Simulation summary

With DFT (r2SCAN), we obtain for distorted rutile molybdenum(IV) oxide a density of 6.42 g/cm³, a cohesive energy of 5.68 eV/atom and a states at Fermi level of 0.114 per eV per atom. Experiment gives it a density of 6.34 g/cm³ (monoclinic) and a cohesive energy of 6.03 eV per atom (atomization enthalpy at 298 K, from measured heats, thermochemical cycle).

With DFT (PBEsol), we obtain for Zr2Mo2SiC3 (space group P63/mmc) a density of 7.28 g/cm³, an energy above competing phases of 65 meV/atom and a states at Fermi level of 0.38 per eV per atom.

With DFT (r2SCAN), we obtain for Cd3NbTi2 (space group Amm2) a density of 7.57 g/cm³, a cohesive energy of 3.18 eV/atom and a states at Fermi level of 0.664 per eV per atom.

With HSEsol, we obtain for SmCsSiS4 (space group P212121) a density of 3.89 g/cm³ and an energy above competing phases of -51 meV/atom. Measurements on SmCsSiS4 (orthorhombic) find a density of 3.814 g/cm³ (single crystal, X-ray density).